Computed values

Within r2SCAN, Ho2PbTe4 [Pnma, #62] is found to have a ΔEf of -1.3 eV atom⁻¹.

Within r2SCAN, Ir5Ni24 [I-43m, #217] is found to have a shear modulus of 80 GPa and a Young's modulus E of 215 GPa.

Ti4GaGe3Sb3Te [P4/nmm] was studied in r2SCAN, where its shear modulus equals 74 GPa and its Young's modulus E equals 178 GPa.

Within r2SCAN, MoY6O12 [R-3, #148] is found to have a cell volume per atom of 13 Å³ per atom.